Compound, Space group, System, Method, Remark, Result
copper thiophosphate, P-43m, "neutral Cu monovacancy (V_Cu), calculated in a cell of 32 atoms", MGGAC, -, density of states within about 0.4 eV of the Fermi level 0.381 states/eV per atom
NbFeIrAl, F-43m, "neutral Ir monovacancy (V_Ir), calculated in a cell of 32 atoms", SCAN+rVV10, -, density of states within about 0.4 eV of the Fermi level 0.401 states/eV per atom; spin polarisation near the Fermi level 62.46 %; net spin moment of the cell 4.974 μB; largest spin moment on one atom 1.360 μB
MnFe5Ni, I4mm, -, PBEsol, doubtful, density of states within about 0.4 eV of the Fermi level 1.135 states/eV per atom; spin polarisation near the Fermi level -2.04 %; largest spin moment on one atom 2.348 μB
Au3Cu12Zn11Ag, Fmm2, -, HSE06, doubtful, density of states within about 0.4 eV of the Fermi level 0.244 states/eV per atom
Au3Cu, C2/m, "Hg substituting for Au (site 2 of 3), 1 in 24", LDA, -, density of states within about 0.4 eV of the Fermi level 0.278 states/eV per atom
ScPd6Sb, P4/mmm, -, r2SCAN, -, density of states within about 0.4 eV of the Fermi level 0.396 states/eV per atom
Au3AgSn2, Cmcm, -, HSE12s, -, density of states within about 0.4 eV of the Fermi level 0.325 states/eV per atom
In3Te4, R-3m, "B substituting for Te (B_Te) (3-fold site), 1-in-16 replacement", HSE06+D3(BJ), doubtful, density of states within about 0.4 eV of the Fermi level 0.185 states/eV per atom
delta-Ni2Al3, P-3m1, -, PBEsol, -, density of states within about 0.4 eV of the Fermi level 0.287 states/eV per atom
Zr5Ga4, P6_3/mcm, -, PBEsol, -, density of states within about 0.4 eV of the Fermi level 0.892 states/eV per atom
In4Ga3BSb8, P3m1, -, r2SCAN, -, density of states within about 0.4 eV of the Fermi level 0.067 states/eV per atom; energy of mixing from InBSb2 and InGaSb2 in the P3m1 structure -1.407 meV/atom
Y3NiSn5, P31m, -, LDA, -, density of states within about 0.4 eV of the Fermi level 0.618 states/eV per atom
Heusler NbCo2Al, -, "Mg substituting for Co (Mg_Co), doped with 6.25% magnesium", r2SCAN, -, density of states within about 0.4 eV of the Fermi level 0.230 states/eV per atom; spin polarisation near the Fermi level 71.17 %; net spin moment of the cell 15 μB; largest spin moment on one atom 1.292 μB
ScCoPt2, P4/mmm, -, HSE06, -, density of states within about 0.4 eV of the Fermi level 0.280 states/eV per atom; spin polarisation near the Fermi level -48.12 %; largest spin moment on one atom 2.305 μB
FePtNi2, I4/mmm, "neutral Fe vacancy, 32-atom cell", PBEsol, -, density of states within about 0.4 eV of the Fermi level 1.051 states/eV per atom; spin polarisation near the Fermi level -46.16 %; net spin moment of the cell 34.13 μB; largest spin moment on one atom 2.981 μB
AuBi2As, R3m, -, r²SCAN+SOC, -, density of states within about 0.4 eV of the Fermi level 0.414 states/eV per atom